With PBEsol, we obtain for Ni2GeSi in Pmm2 a density of states within about 0.2 eV of the Fermi energy of 0.310 states/eV per atom and an average electron speed at the Fermi level of 5.784 10⁵ m/s.

Calculations on a 2D slab of SnSTe in P3m1, No. 156 (1 monolayer) with r2SCAN+D3(BJ) yield a density of states within about 0.2 eV of the Fermi energy of 0.362 states/eV per atom.

Calculations on VNbO4 in I-4m2 with PBEsol yield a density of states within about 0.2 eV of the Fermi energy of 0.575 states/eV per atom, a spin polarization near the Fermi level of 89.73 % and a maximum site-projected spin moment of 1.647 μB.

Calculations on the (010) surface of Pd2SiGe in Pmc21 (6.2 Å film) with r2SCAN yield a density of states within about 0.2 eV of the Fermi energy of 0.432 states/eV per atom.

Calculations on a (001)-oriented slab of HfNi4As2 (slab thickness of about 8 Å, indexed in the ordered cell, Ni atoms nearest the surface replaced with Co) with revPBE yield a density of states within about 0.2 eV of the Fermi energy of 1.050 states/eV per atom, a spin polarization near the Fermi level of -41.55 % and a maximum site-projected spin moment of 1.391 μB.

Calculations on cubic LuH2 with revPBE yield a density of states within about 0.2 eV of the Fermi energy of 0.195 states/eV per atom and an average electron speed at the Fermi level of 7.174 10⁵ m/s.

With LDA, we obtain for ordered Sn0.5Ge0.5(11-20) in P63/mmc, No. 194 (film thickness 8.2 Å) a density of states within about 0.2 eV of the Fermi energy of 0.588 states/eV per atom.

With vdW-DF-C09, we obtain for Co2AgCu4(100) in C2/m, No. 12 (film thickness 15.8 Å) a density of states within about 0.2 eV of the Fermi energy of 0.786 states/eV per atom, a spin polarization near the Fermi level of -62.14 % and a maximum site-projected spin moment of 1.708 μB.